[PET-OMat-S (machine-learned potential)] ScVSi2 (Pmn21, #31) (remark: without LO-TO splitting): top zone-centre optical mode = 419 cm⁻¹